1. amorphous In-Zn mixed oxide with a molar In-to-Zn ratio of 2:1, In atom (neighbours O at 2.11, 2.13, 2.14, 2.14 and 2.18 Å; nearest metal Zn at 3.14 Å; 4.79 Å from the defect) at an O vacancy holding one H (charge 0; as H on metal; the missing O was bonded to 2 In and 1 Zn; nearest metals In at 2.1 Å, In at 2.2 Å, Zn at 2.8 Å, In at 3.5 Å and Zn at 3.7 Å): r2SCAN (remark: a learned potential made the glass; it may ionize in a larger cell; this form is never the stable one in HSE06) atomic s spin population ρ$_{s}$ in the PAW sphere 0.003 electrons, atomic p spin population (PAW sphere) 0.000 electrons, d contribution to the atomic spin moment inside the PAW sphere 0.001 electrons
2. amorphous In-Ga mixed oxide with a molar In-to-Ga ratio of 3:1, Ga atom (neighbours O at 1.82, 1.82 and 1.95 Å; nearest metal In at 3.05 Å; 1.74 Å from the defect) with the most spin in its sphere at an O vacancy (charge +1; the missing O was bonded to 2 In and 1 Ga; nearest metals Ga at 1.7 Å, In at 2.3 Å, In at 2.4 Å, In at 3.1 Å and Ga at 3.5 Å): r2SCAN (remark: a learned potential made the glass; this form is never the stable one in HSE06) atomic s spin population ρ$_{s}$ in the PAW sphere 0.090 electrons, atomic p spin population (PAW sphere) 0.107 electrons, d contribution to the atomic spin moment inside the PAW sphere 0.006 electrons
3. amorphous Ga-Zn mixed oxide with a molar Ga-to-Zn ratio of 1:2, Ga atom (neighbours O at 1.82, 1.83 and 1.84 Å; H at 1.70 Å; nearest metal Zn at 3.03 Å; 1.7 Å from the defect) at an O vacancy holding one H (charge 0; as H on metal; the missing O was bonded to 2 Ga and 1 Zn; nearest metals Zn at 1.6 Å, Ga at 1.9 Å, Ga at 2.1 Å, Zn at 3.1 Å and Zn at 3.5 Å): HSE06 on r2SCAN geometries (remark: a learned potential made the glass; this form is never the stable one in HSE06) atomic s spin population ρ$_{s}$ in the PAW sphere 0.006 electrons, atomic p spin population (PAW sphere) 0.010 electrons, d contribution to the atomic spin moment inside the PAW sphere 0.004 electrons
4. In-Ga-Zn oxide (amorphous, 1:1:2 metal atomic ratio), Zn atom (neighbours O at 1.88, 1.93 and 2.10 Å; H at 1.80 Å; nearest metal In at 2.75 Å; 1.8 Å from the defect) at an O vacancy holding one H (charge 0; as H on metal; the missing O was bonded to 3 In and 1 Zn; nearest metals Zn at 1.9 Å, In at 2.0 Å, In at 2.3 Å, In at 2.6 Å and Zn at 3.7 Å): LAK on r2SCAN geometries (remark: a learned potential made the glass; it may ionize in a larger cell; this form is never the stable one in HSE06) atomic s spin population ρ$_{s}$ in the PAW sphere 0.008 electrons, atomic p spin population (PAW sphere) 0.008 electrons, d contribution to the atomic spin moment inside the PAW sphere 0.014 electrons
5. amorphous Ga-Zn oxide (Ga:Zn = 2:1), Ga atom (neighbours O at 1.81, 1.87 and 1.91 Å; nearest metal Zn at 3.00 Å; 1.74 Å from the defect) with the most spin in its sphere at an O vacancy (charge +1; the missing O was bonded to 2 Ga and 1 Zn; nearest metals Ga at 1.7 Å, Ga at 1.8 Å, Zn at 2.1 Å, Zn at 3.1 Å and Ga at 3.3 Å): r2SCAN (remark: a learned potential made the glass; this form is never the stable one in HSE06) atomic s spin population ρ$_{s}$ in the PAW sphere 0.085 electrons, atomic p spin population (PAW sphere) 0.085 electrons, d contribution to the atomic spin moment inside the PAW sphere 0.010 electrons
6. In$_{2}$O$_{3}$ with an amorphous structure, O atom (neighbours In at 2.21 Å (which has 6 O), In at 2.28 Å (6 O), In at 2.30 Å (5 O), In at 2.32 Å (4 O); 2.46 Å from the defect) at an O vacancy with one H 3.3 Å away (charge 0; as H on metal; the missing O was bonded to 3 In; the metals nearest to the vacant site are In at 1.6 Å, In at 2.1 Å, In at 2.4 Å, In at 3.1 Å and In at 3.8 Å): LAK on r2SCAN geometries (remark: a learned potential made the glass; this form is never the stable one in HSE06) atomic s spin population ρ$_{s}$ in the PAW sphere 0.005 electrons, atomic p spin population (PAW sphere) 0.057 electrons
7. amorphous In-Ga-Zn oxide (In:Ga:Zn = 4:2:3), Zn atom (neighbours O at 1.96, 1.97, 1.97 and 1.98 Å; nearest metal Ga at 3.04 Å; 4.7 Å from the defect) at an O vacancy holding one H (charge 0; as H on metal; the missing O was bonded to 2 In and 2 Zn; nearest metals In at 1.9 Å, Zn at 2.2 Å, In at 2.3 Å, Zn at 2.3 Å and In at 3.3 Å): r2SCAN (remark: a learned potential made the glass; this form is never the stable one in HSE06) atomic s spin population ρ$_{s}$ in the PAW sphere 0.002 electrons, atomic p spin population (PAW sphere) 0.002 electrons, d contribution to the atomic spin moment inside the PAW sphere 0.002 electrons
8. amorphous Ga-Zn mixed oxide with a molar Ga-to-Zn ratio of 1:5, Ga atom (neighbours O at 1.82, 1.83 and 1.85 Å; nearest metal Zn at 2.68 Å; 2.71 Å from the defect) at an O vacancy holding one H (charge 0; as H on metal; the missing O was bonded to 1 Ga and 2 Zn; nearest metals Zn at 1.8 Å, Zn at 2.1 Å, Zn at 2.7 Å, Ga at 2.7 Å and Zn at 2.8 Å): LAK on r2SCAN geometries (remark: a learned potential made the glass; this form is never the stable one in HSE06) atomic s spin population ρ$_{s}$ in the PAW sphere 0.043 electrons, atomic p spin population (PAW sphere) 0.064 electrons, d contribution to the atomic spin moment inside the PAW sphere 0.022 electrons
9. In-Ga-Zn oxide (amorphous, 2:1:2 metal atomic ratio), Ga atom (neighbours O at 1.84, 1.90, 1.93 and 1.98 Å; H at 1.89 Å; nearest metal Zn at 2.89 Å; 1.89 Å from the defect) at an O vacancy holding one H (charge 0; as H on metal; the missing O was bonded to 2 In and 1 Ga; nearest metals Ga at 1.6 Å, In at 1.7 Å, Ga at 3.3 Å, In at 3.4 Å and Zn at 3.5 Å): HSE06 on r2SCAN geometries (remark: a learned potential made the glass; it may ionize in a larger cell; this form is never the stable one in HSE06) atomic s spin population ρ$_{s}$ in the PAW sphere 0.002 electrons, atomic p spin population (PAW sphere) 0.006 electrons, d contribution to the atomic spin moment inside the PAW sphere 0.004 electrons
10. amorphous Ga-Zn oxide (Ga:Zn = 1:1), O atom (neighbours Ga at 1.85 Å (which has 4 O), Zn at 1.98 Å (4 O), Zn at 2.00 Å (3 O), Zn at 2.27 Å (5 O); 5.92 Å from the defect) at an O vacancy holding one H (charge 0; as H on metal; the missing O was bonded to 2 Ga and 1 Zn; nearest metals Ga at 1.9 Å, Ga at 2.0 Å, Zn at 3.4 Å, Ga at 3.7 Å and Ga at 3.7 Å): LAK on r2SCAN geometries (remark: a learned potential made the glass; this form is never the stable one in HSE06) atomic s spin population ρ$_{s}$ in the PAW sphere 0.005 electrons, atomic p spin population (PAW sphere) 0.042 electrons
11. In-Ga-Zn oxide (amorphous, 2:3:1 metal atomic ratio), Zn atom (neighbours O at 1.94, 1.96 and 2.02 Å; H at 1.69 Å; nearest metal Ga at 3.08 Å; 1.69 Å from the defect) at an O vacancy holding one H (charge 0; as H on metal; the missing O was bonded to 1 In, 1 Ga and 1 Zn; nearest metals Ga at 1.9 Å, Zn at 2.0 Å, In at 2.1 Å, In at 3.2 Å and In at 3.2 Å): r2SCAN (remark: a learned potential made the glass; it may ionize in a larger cell; this form is never the stable one in HSE06) atomic s spin population ρ$_{s}$ in the PAW sphere 0.011 electrons, atomic p spin population (PAW sphere) 0.009 electrons, d contribution to the atomic spin moment inside the PAW sphere 0.003 electrons
12. amorphous In-Ga mixed oxide with a molar In-to-Ga ratio of 1:5, O atom (neighbours Ga at 1.89 Å (which has 3 O), Ga at 1.90 Å (5 O), Ga at 1.93 Å (5 O); 2.57 Å from the defect) at an O vacancy with one H 2.1 Å away (charge 0; as H on metal; the missing O was bonded to 3 Ga; the metals nearest to the vacant site are Ga at 1.7 Å, Ga at 2.2 Å, Ga at 2.4 Å, Ga at 3.2 Å and Ga at 3.4 Å): r2SCAN (remark: a learned potential made the glass; this form is never the stable one in HSE06) atomic s spin population ρ$_{s}$ in the PAW sphere 0.007 electrons, atomic p spin population (PAW sphere) 0.065 electrons
13. amorphous Ga2O3, Ga atom (neighbours O at 1.89, 1.90, 1.91, 1.92 and 1.99 Å; nearest metal Ga at 2.76 Å; 4.85 Å from the defect) at an O vacancy holding one H (charge 0; as H on metal; the missing O was bonded to 3 Ga; nearest metals Ga at 2.0 Å, Ga at 2.1 Å, Ga at 2.1 Å, Ga at 3.0 Å and Ga at 3.2 Å): r2SCAN (remark: a learned potential made the glass; this form is never the stable one in HSE06) atomic s spin population ρ$_{s}$ in the PAW sphere 0.002 electrons, atomic p spin population (PAW sphere) 0.004 electrons, d contribution to the atomic spin moment inside the PAW sphere 0.004 electrons
14. amorphous In-Ga oxide (In:Ga = 1:1), In atom (neighbours O at 2.01, 2.08, 2.24 and 2.30 Å; nearest metal Ga at 2.82 Å; 2.66 Å from the defect) with the most spin in its sphere at an O vacancy holding one H (charge 0; as H on metal; the missing O was bonded to 1 In and 2 Ga; nearest metals Ga at 2.0 Å, Ga at 2.3 Å, In at 2.4 Å, In at 2.7 Å and In at 3.5 Å): r2SCAN (remark: a learned potential made the glass; this form is never the stable one in HSE06) atomic s spin population ρ$_{s}$ in the PAW sphere 0.091 electrons, atomic p spin population (PAW sphere) 0.075 electrons, d contribution to the atomic spin moment inside the PAW sphere 0.012 electrons
15. amorphous Ga-Zn mixed oxide with a molar Ga-to-Zn ratio of 5:1, O atom (neighbours Ga at 1.83 Å (which has 4 O), Ga at 1.85 Å (3 O), Ga at 1.90 Å (5 O); 3.36 Å from the defect) at an O vacancy holding one H (charge 0; as H on metal; the missing O was bonded to 3 Ga; nearest metals Ga at 1.6 Å, Ga at 1.7 Å, Ga at 2.3 Å, Ga at 3.3 Å and Ga at 3.4 Å): HSE06 on r2SCAN geometries (remark: a learned potential made the glass; this form is never the stable one in HSE06) atomic s spin population ρ$_{s}$ in the PAW sphere 0.007 electrons, atomic p spin population (PAW sphere) 0.050 electrons
16. InGaZnO$_{4}$ (amorphous, quench rate = 270 K/ps), Ga atom (neighbours O at 1.79, 1.89 and 1.91 Å; nearest metal Zn at 2.69 Å; 1.82 Å from the defect) with the most spin in its sphere at an O vacancy holding one H (charge 0; as H on metal; the missing O was bonded to 1 In, 1 Ga and 2 Zn; nearest metals Ga at 1.8 Å, Zn at 1.9 Å, Zn at 2.2 Å, In at 2.4 Å and Zn at 3.4 Å): r2SCAN (remark: a learned potential made the glass; it may ionize in a larger cell; this form is never the stable one in HSE06) atomic s spin population ρ$_{s}$ in the PAW sphere 0.066 electrons, atomic p spin population (PAW sphere) 0.068 electrons, d contribution to the atomic spin moment inside the PAW sphere 0.010 electrons